We ran r2SCAN on rhombohedral Ge₂PtSr (R3̄m) and found that its formation energy is -0.75 eV per atom.

We ran PBEsol on hexagonal CHf₂Sb (P6₃/mmc) and found that its formation energy is -0.82 eV per atom.

When tetragonal Fe₅MnTl₄ (P4/mmm) (keeping the MnFe₅Al₄ lattice) is calculated with PBEsol, the net magnetic moment is 0.60 μB per atom.

We ran MACE-MPA-0 (machine-learned potential) on orthorhombic AlCuNi (Imma) and found that its formation energy is -0.09 eV per atom.

When post-perovskite CaO₃Pt is calculated with GW (G0W0@r2SCAN), the calculated band gap is 2.93 eV.

When orthorhombic ReV (Imma) is calculated with PBEsol+DMFT, the largest lasting moment of a d shell in the paramagnet is 0.088 μB, the largest instantaneous moment of a d shell is 1.777 μB and the mass enhancement of the quasiparticles is 1.122.

We ran B1WC on triclinic AsCaP₂ (P1̄) and found that its calculated band gap is 1.19 eV.

We ran LAK on ScSbSe3 (P21/m) (+1.6% biaxial strain in the (001) plane) and found that its hole mass (harmonic mean over directions) is 0.598 m_e.

When rhombohedral C₅Ta₄Ti (R3̄m) is calculated with LDA, the density of states within about 0.2 eV of the Fermi level is 0.288 states/eV per atom.

When trigonal Ag₃IrRu₄ (P3m1) (keeping the IrCo₄Ag₃ lattice) is calculated with PBEsol, the mean distance to the nearest neighbour is 2.597 Å and the mean distance from the Ru site to its 12 nearest neighbours is 2.625 Å.

We ran HSE06 on tetragonal BaHLuTe₂ (P4/mmm) (keeping the BaLuTe₂F lattice) and found that its calculated band gap is 1.61 eV.

When TaZnGa2 (P4/mmm) is calculated with BEEF-vdW, the calculated band gap is 0.00 eV.